DFT results

r²SCAN+rVV10 predicts that an F atom (in C5H5F3O2; bonded to C; one of 3 alike) of reacted trifluoroacetylacetone (enol) (turned into C6H8F3O2 (with CH3 from the slab, on Si)) on TMS-functionalized α-cristobalite SiO<sub>2</sub>(101) with 2.4 O-TMS and 2.4 OH per nm² (adsorbed at a surface density of 0.61 × 10¹⁴ per cm²) (remark: one of several forms of this termination; other products may be lower) has a bond length d(F-C) of 1.35 Å and a vertical position with respect to the top non-H surface atom prior to adsorption of 1.6 Å.